Calculated properties

transition-state theory on rev-vdW-DF2//r²SCAN+rVV10 predicts that the reaction [C4H9S]* + Mo(MeCp)(CO)2(NO) → [C4H9S]Mo(MeCp)(CO)(NO)* + CO (Mo(MeCp)(CO)2(NO) = dicarbonyl(methylcyclopentadienyl)(nitrosyl)molybdenum) at a full inhibitor layer of butanethiol (bound by BuSH → C4H9S* + ½ H2; 5.9 per nm²) on Mo (110), bare (1.54 nm² surface unit cell, gas-phase pressure of 10 Pa) (remark: not checked against measurements; from a constrained structure, not a true saddle; the final products' energy is unknown; with estimated vibrations) has a lg(r_net / s⁻¹) per site, competing pathways excluded, T = 150 °C of -66.0, a lg(r_net / s⁻¹) per site, competing pathways excluded, T = 250 °C of -54.2 and a lg(r_net / s⁻¹) per site, competing pathways excluded, T = 350 °C of -46.2.